Computed values

Formula & Case & Functional & Remark & Result \\
\hline
5-layer stack of BN in Ab Bc Ca Bc Cb stacking & sites lettered from the bottom, anions in capitals & r2SCAN+rVV10 & - & lattice constant (fixed at the lone layer's) 2.498 Å \\
(100) HfF$_4$ & ligand transfer F* + B(CH3)3 → CH3* + BF(CH3)2, which hands CH3 to a top Hf atom (originally bonded to 6 F), 1.52 nm² cell & rev-vdW-DF2//r2SCAN+rVV10 & r2SCAN+rVV10 missed its lab check on barriers & activation barrier (from the adsorbed state) 0.52 eV; transition-state energy (relative to the separated reactants) 0.29 eV; reverse barrier (from the adsorbed products) 0.17 eV; overall barrier (largest rise from any state to a later one, desorption included) 0.96 eV \\